First-principles data

MACE-MPA-0 (machine-learned potential) gives Ag2NbOsO6 in R-3 a shear modulus (VRH average) of 58.01 GPa, a Hill-averaged Young's modulus of 156.2 GPa, a stiffness matrix element C11 of 254.8 GPa, a stiffness matrix element C12 of 123.0 GPa, a stiffness matrix element C13 of 135.7 GPa and a stiffness matrix element C33 of 225.3 GPa.
PET-OMAD-S (machine-learned potential) predicts that VNbCP in #160 has a shear modulus (VRH average) of 93.44 GPa, a Hill-averaged Young's modulus of 244.4 GPa, a stiffness matrix element C11 of 327.6 GPa, a stiffness matrix element C12 of 122.5 GPa, a stiffness matrix element C13 of 173.6 GPa and a stiffness matrix element C33 of 318.1 GPa.
DFT (LDA) gives TiSi5N8 in #82 a shear modulus (VRH average) of 100.4 GPa, a Hill-averaged Young's modulus of 265.5 GPa, a stiffness matrix element C11 of 321.8 GPa, a stiffness matrix element C12 of 245.3 GPa and a stiffness matrix element C13 of 200.5 GPa.
PBE+D3(BJ) predicts that Zn2SeTe in #156 has a shear modulus (VRH average) of 11.64 GPa, a Hill-averaged Young's modulus of 32.39 GPa, a stiffness matrix element C11 of 71.77 GPa, a stiffness matrix element C12 of 50.70 GPa and a stiffness matrix element C13 of 28.88 GPa.
DFT (LDA) predicts that SiGe in #44 has a shear modulus (VRH average) of 60.81 GPa, a Hill-averaged Young's modulus of 147.5 GPa, a Poisson's ratio νH in the Hill approximation of 0.212, a Vickers hardness HV from an empirical formula of 9.183 GPa and a polycrystalline P-wave velocity of 6.408 km s⁻¹.
DFT (PBEsol) predicts that ScGaN2 in #123 (in the ScInN2 lattice) has a shear modulus (VRH average) of 85.44 GPa, a Hill-averaged Young's modulus of 204.4 GPa, a stiffness matrix element C11 of 281.0 GPa, a stiffness matrix element C12 of -24.10 GPa, a stiffness matrix element C13 of 85.40 GPa and a stiffness matrix element C33 of 154.0 GPa.
SevenNet-0 (machine-learned potential) predicts that HfSe2 in #14 has a shear modulus (VRH average) of 26.28 GPa and a Hill-averaged Young's modulus of 68.51 GPa.
MACE-MPA-0 (machine-learned potential) gives CaMn2PAs in #156 a shear modulus (VRH average) of 36.66 GPa, a Hill-averaged Young's modulus of 91.83 GPa, a stiffness matrix element C11 of 96.03 GPa, a stiffness matrix element C12 of 40.58 GPa, a stiffness matrix element C13 of 36.88 GPa and a stiffness matrix element C33 of 142.4 GPa.
MACE-MPA-0 (machine-learned potential) predicts that SnGeSi2O8 in Imm2 has a shear modulus (VRH average) of 128.3 GPa, a Hill-averaged Young's modulus of 324.6 GPa, a Poisson's ratio νH in the Hill approximation of 0.265, a polycrystalline P-wave velocity of 8.603 km s⁻¹, a polycrystalline transverse sound velocity of 4.867 km s⁻¹ and a θD^el of 758.5 K.
Stillinger-Weber (force field) predicts that Cd3SSe2 in I-4m2 has a shear modulus (VRH average) of 34.25 GPa, a Hill-averaged Young's modulus of 85.34 GPa, a stiffness matrix element C11 of 104.1 GPa, a stiffness matrix element C12 of 26.44 GPa, a stiffness matrix element C13 of 37.16 GPa and a stiffness matrix element C33 of 93.66 GPa.
PET-OMat-S (machine-learned potential) gives Mg2Cd2HgTe5 in #156 a shear modulus (VRH average) of 12.53 GPa, a Hill-averaged Young's modulus of 33.39 GPa, a stiffness matrix element C11 of 51.76 GPa, a stiffness matrix element C12 of 27.87 GPa, a stiffness matrix element C13 of 20.75 GPa and a stiffness matrix element C33 of 56.60 GPa.
GFN1-xTB (tight binding) gives Ga6P5As in Cm a shear modulus (VRH average) of 37.79 GPa, a Hill-averaged Young's modulus of 95.41 GPa, a Poisson's ratio νH in the Hill approximation of 0.262, a Vickers hardness HV from an empirical formula of 5.706 GPa, a polycrystalline P-wave velocity of 5.451 km s⁻¹ and a polycrystalline transverse sound velocity of 3.094 km s⁻¹.